Calculated properties

Formula	Symmetry	Method	Hole mass (harmonic mean over directions) [m_e]
Mg₄Ta₂S₉	P3̄c1, no. 165	DFT-PBEsol	0.547